* a-SiO2 with an OH site density of 4.1 sites/nm², (1,3-cyclohexadiene)(p-cymene)ruthenium adsorbed, 1.45 nm² surface unit cell: r2SCAN+rVV10 (remark: one patch of a glass that a learned potential made; the slab has a lower form) change in the cell's dipole moment on adsorption (positive if its positive end points outward) 0.20 e Å, zero-point energy correction to the adsorption energy 0.06 eV, harmonic-limit adsorption entropy at 250 °C, 1 bar -213 J/(mol K)
* low-density a-InGaZnO4 (ρ = 4.75 g/cm³), Ga atom (bonded to 4 O at 1.82 to 1.89 Å), defect-free, melt-quenched sample 7: r2SCAN with semicore states (remark: such values missed their lab check; a learned potential made the glass; the sign means little, as η is near 1) gallium-71 quadrupolar coupling C_Q 14.2 MHz